Simulation summary

* HfZrO4 (Cmmm), substitutional Rh on the Zr site, dopant-favourable growth limit, (Δμ_Rh, Δμ_Zr) = (-0.32, -8.68) eV with respect to the elements: r²SCAN with HSE06 band edges (remark: the host itself is unstable; the chemical potentials are unsure; not checked against measurements) energy of formation for net charge -4 with the electron chemical potential at the VBM 16.33 eV, formation energy ΔE_f with the Fermi level at the center of the bandgap 0.27 eV
* Al4Sb3As (P-43m), interstitial H, an ordered alloy, in the growth that favours it most, with chemical potentials relative to the elements of -0.71 eV for H: r²SCAN+rVV10 with HSE06 band edges (remark: a lower state may be missing; not checked against measurements) energy of formation for net charge +1 with the electron chemical potential at the VBM 1.31 eV, energy of formation for net charge 0 with the electron chemical potential at the VBM 2.40 eV, energy of formation for net charge -1 with the electron chemical potential at the VBM 2.51 eV, formation energy ΔE_f with the Fermi level at the center of the bandgap 1.80 eV